Calculated properties

Q: What does HISS give for a-Al2O3/a-InGa3Zn2O8 interface with a nearby oxygen vacancy (site with 1 Al, 1 Ga and 1 Zn neighbors in amorphous InGa3Zn2O8, 0.3 Å away from interface 1) (remark: one site in one model; the glass itself may hold the carrier; includes a wider rearrangement of the stack; not converged with the cell's size; a lower structure may be missing; the same calculation in HSE06 missed its lab check)?
A: The Fermi level above the amorphous InGa3Zn2O8 VBM at which charge states +2 and 0 have equal formation energy is 3.56 eV.

Q: What does HSE06 give for near-interfacial V_O defect containing 2 added H atoms, a-HfO2 on a-InGa3Zn2O8 (in the amorphous HfO2, 0.2 Å away from interface 1) (remark: one site in one model; one charge is only metastable; this method missed its lab check)?
A: The Fermi level above the amorphous InGa3Zn2O8 VBM at which charge states +2 and 0 have equal formation energy is 3.82 eV.